[r2SCAN+rVV10 on rescaled rev-vdW-DF2 geometries] Mo-doped stepped Ir(211) (one dopant atom on the Ir site 2.2 Å below the surface) (remark: the same calculation in rev-vdW-DF2 missed its lab check on pure metals): substitution energy of Mo for Ir relative to bulk Mo and bulk Ir = -1.46 eV, segregation energy relative to the equivalent site 4.6 Å below the surface (negative if this site is favored) = -0.32 eV
[rev-vdW-DF2] one indium atom incorporated on the titanium sublattice of C54-type TiSi2 at 4.7 Å below the silicon-terminated (111) face, lattice parameters a < b < c (remark: this method missed its lab check on pure metals; the clean surface is partly reconstructed): ΔE_sub (In from InH3(g) − 3/2 H2(g), Ti to Ti(s)) = 2.12 eV
[BEEF-vdW on rescaled rev-vdW-DF2 geometries] single F dopant replacing a host atom 2.2 Å under the Rh(111) surface (remark: the same calculation in rev-vdW-DF2 missed its lab check on pure metals): substitution energy of F for Rh (F referenced to gas-phase HF minus ½ H2, Rh to solid Rh) = 3.44 eV, segregation energy relative to the equivalent site 4.3 Å below the surface (negative if this site is favored) = -0.23 eV
[BEEF-vdW on rescaled rev-vdW-DF2 geometries] Pt-doped stepped Ru(10-15) (one dopant atom on the Ru site 0.8 Å below the surface) (remark: the same calculation in rev-vdW-DF2 missed its lab check on pure metals): substitution energy of Pt for Ru relative to bulk Pt and bulk Ru = -0.49 eV, segregation energy relative to the equivalent site 3.9 Å below the surface (negative if this site is favored) = -0.53 eV